{"formula": "In2Al5P4Sb3", "sg": "Cm", "case": "Sn substituting for In (next to 4 P), 10% Sn", "xc": "DSH", "calculated largest spacing between adjacent energy levels near the Fermi level [eV]": 0.642, "calculated occupied-unoccupied gap [eV]": 0.642, "net spin magnetisation per cell [Bohr magnetons]": 1, "max. atomic spin moment ms [Bohr magnetons]": 0.163}
{"formula": "Mg-Ga compound Mg₃Ga", "sg": "Pm3̄m", "case": "(111) slab, d_slab = 10.0 Å", "xc": "PBEsol", "E_vac − EF [eV]": 3.9}
{"formula": "Y-Ir-Ni compound Y₂IrNi₃", "sg": "R3̄m", "case": "neutral V_Ir center, simulation box of 24 atoms", "xc": "LDA", "density of electronic states g(E) within roughly 0.4 eV on either side of the Fermi level [states/eV per atom]": 0.809}
{"formula": "silver thallium oxide (AgTlO₂)", "sg": "R3̄m", "case": "(112̄0) slab, d_slab = 12.0 Å", "xc": "HSE06", "remark": "doubtful: it includes the strain energy of another functional's geometry", "γ_surf [J m⁻²]": 0.5}